Simulation summary

With r2SCAN, we obtain for a (0 1 1) slab of monoclinic BaUTiO<sub>6</sub> (space group #14) (Ba-terminated, with O, O and TiO beneath, from the bulk band edges) an electron affinity of 3.25 eV.